DFT results

With transition-state theory on r2SCAN+rVV10 (no better than guessing on published processes), we obtain for the initial uptake of bis(ethylbenzene)molybdenum after the inhibitor (dimethylamino)trimethylsilane (100 Pa; a layer with a one-molecule gap in each cell wherever it stays) on bare TiN(100) versus amorphous SiO$_2$ with 4.1 OH per nm² (gas-phase precursor at a pressure of 10 Pa) (remark: this method missed its lab check on sticking probabilities; first steps on ideal surfaces, not a film's selectivity; one patch of a glass that a learned potential made; the limits are for a further step that takes 1 s or no time; the slab has a lower form; this approach missed its lab check on selectivity; uptake on SiO2 is rough; uptake on TiN(100) may be too high) a log₁₀ of uptake rate on TiN(100) over SiO$_2$ (lower limit, 150 °C) of 22.4 and an upper limit of log10 of the uptake rate on TiN(100) over that on SiO$_2$ at 150 °C of 26.4.